Simulation summary

GaAs (F-43m) with Y on 6.25% of the Ga sites (1.4×10²¹ cm⁻³), periodic array of neutral dopants, at the undoped r2SCAN lattice, no spin-orbit coupling by r²SCAN (remark: not checked against measurements) → lowest Y d-level centroid in the CB, E − E_VBM 2.38 eV, low-energy edge of the lowest yttrium d level in the conduction band above the valence-band edge 1.68 eV, upper edge of the lowest Y d resonance inside the conduction band, referenced to the VBM 3.04 eV, occupancy of the lowest Y d level in the conduction band 0.0 %, PDOS weight on Y of the lowest Y-d conduction-band level 36 %